Simulation summary

1. bare cubic TaN(100), distorted, F atom (bonded to Ta of the surface; one of 4 alike) of reacted SF4 (split into S (on Ta) and 4 × F (on Ta)), coverage 0.65 per nm²: PBEsol ΔSCF on r2SCAN+rVV10 geometries (remark: its lab check passed, but had no case like this; the thin slab distorts; the surface is metastable, as it has a lower form; the slab is probably too thin, so it may be 0.4 eV off; other products may be lower) F 1s binding energy (referenced to the Fermi level, calibrated to one measured line) 684.17 eV
2. hydroxylated α-Al2O3(0001) surface with 15.3 bridging OH groups per nm², F atom (in HF, which has no bond to the surface; bonded to H; accepting an H bond from O, donating an H bond to O) of reacted atomic F (turned into HF (with H from the slab, with no bond to the surface)), surface concentration Γ = 0.73 nm⁻²: r2SCAN ΔSCF on r2SCAN+rVV10 geometries (remark: its lab check passed, but had no case like this; other products may be lower) EB(F 1s) (adsorbate-free surface E_vac = 0, calibrated to one experimental line) 689.69 eV
3. a-SiO2/ML-MoS2, added F atom (bonded to 1 H at 1.08 Å; 1.3 Å into the amorphous SiO2 from the interface) at an S vacancy with added 2 F (charge -1; spin moment 1 μB; 0.7 Å into the monolayer MoS2 from the interface) in a stack: r2SCAN ΔSCF on HSE06+D3(BJ) geometries (remark: atoms' shifts narrowly missed their lab check; one small model of the interface; the mean of any spin-split line; includes a wider rearrangement of the stack; atoms move off their sites) F 1s binding energy referenced to the valence band maximum of monolayer MoS2, single-line calibrated 682.54 eV
4. fluorinated (001)-oriented m-HfO2 slab with 7.6 bridge-bonded F atoms per nm², F atom (bonded to Cl; F-Cl 1.66 Å) of intact adsorbed ClF3, surface concentration Γ = 0.95 nm⁻²: PBEsol ΔSCF on r2SCAN+rVV10 geometries (remark: its lab check passed, but had no case like this; one of several forms of this termination; the surface is metastable, as it has a lower form; at best metastable, as a reacted form is lower; less sure, as electrons probably drifted into a level that the hole pulls down) EB(F 1s) (adsorbate-free surface E_vac = 0, calibrated to one experimental line) 692.68 eV